Q: What does a model fitted to full electron-phonon transport (PBEsol, on bands fitted to HSE06's, with spin-orbit coupling) give for Ra₂AgBi (Fm3̄m, no. 225) (carriers: holes)?
A: The maximum p-type power factor (direction-averaged, from a model fitted to full matrix elements) is 37 μW/(cm K²).

Q: What does a model fitted to full electron-phonon transport (PBEsol, on bands fitted to HSE06's) give for LuHSe (P-6m2) (carriers: holes)?
A: The maximum p-type power factor (direction-averaged, from a model fitted to full matrix elements) is 8.5 μW/(cm K²).

Task: estimate the a model fitted to full electron-phonon transport (PBEsol, on bands fitted to HSE06's) result for magnesium hydride (I4₁/amd, no. 141) (carriers: holes).
Answer: maximum p-type power factor (direction-averaged, from a model fitted to full matrix elements) 16 μW/(cm K²)